Computed values

1. clean NiSi(010) (Pnma setting, b the shortest axis), surface Ni atom (bonded to 4 Si, and to Cl of the adsorbate; 0.1 Å above the adsorbate-free surface's top heavy atom) beside reacted SiCl4 (split into Cl3Si (on Ni and Si) and Cl (on Si)), adsorbate coverage of 0.89 per nm²: RPBE ΔSCF on r2SCAN+rVV10 geometries (remark: its lab check passed, but had no case like this; the thin slab distorts; the surface is metastable, as it has a lower form; other products may be lower) binding energy offset of the nickel 2p3/2 photoemission peak from the substrate's own peak -0.87 eV